First-principles data

the (001) monoclinic CuAu2 surface (space group No. 15) (9.1-Å-thick slab) was studied in PBEsol, where its mean distance to the nearest neighbour equals 2.695 Å, its distance between the film's outermost nuclei equals 6.915 Å and its shortest distance between two atoms equals 2.671 Å.
Within PET-OMat-S (machine-learned potential), rhombohedral SrZrBi2 (space group No. 166) is found to have a volume of 32.5 Å³/atom.
Within PBE, a sheet of ZrSeTe (space group R3m) (2 layers) is found to have a calculated band gap of 0.27 eV.
Within PET-OMAD-S (machine-learned potential), a neutral W-on-Al antisite (WAl) (site 4 of 5) in trigonal ordered W0.5Mo0.5Al5 (space group No. 149) (36-atom cell, μi = μi(pure element)) is found to have a formation energy of 0.85 eV.